First-principles data

crystal; system; method; remark; result
Mn substituting for Co at the coincidence interface of B20 CoSi(001) with O-terminated α-quartz SiO2(0001); substituting on the most compressed Co site, one solute atom per 1.54 nm², matched at 8:7 surface cells, rotated by 0°, SiO2 strained by 2.9% and 1.8%; r2SCAN; "not checked against measurements; an idealized interface, with no sites tried inside the SiO2; the partner has distorted; r2SCAN probably overstates its magnetism; the host has moments that may be an artifact; the interface was relaxed in a higher electronic state"; energy change on moving the solute from a substitutional site in bulk CoSi to the segregation site -0.22 eV
Sb substituting for Si at the coincidence interface of B20 CoSi(001) with N-terminated TiN(111); areal solute density 1/1.15 nm⁻², commensurate 6:15 surface cells, θ = 0°, ε(TiN) = 1.5%, -2.4%; r2SCAN; "not checked against measurements; an idealized interface, with no sites tried inside the TiN; r2SCAN probably overstates its magnetism; may not be fully relaxed; the host has moments that may be an artifact; the interface was relaxed in a higher electronic state"; energy change on moving the solute from a substitutional site in bulk CoSi to the most stable segregation site -1.52 eV